At the r²SCAN level, Mn2BiTe (P-6m2) shows a sizes of spin moments (with spin-orbit coupling, Mn) of 4.28 μB and a sizes of spin moments (with spin-orbit coupling, Bi) of 0.17 μB. At the r²SCAN level, Hf2ZrGa2 (P4/mbm) shows a sizes of spin moments (with spin-orbit coupling, Zr) of 0.47 μB. According to r2SCAN+rVV10, NpSe2BrCl (P-1) has a sizes of spin moments (with spin-orbit coupling, Np) of 2.97 μB. At the r2SCAN+U level, Sr2UVO6 (P21/c) shows a sizes of spin moments (with spin-orbit coupling, U) of 0.81 μB and a sizes of spin moments (with spin-orbit coupling, V) of 1.52 μB.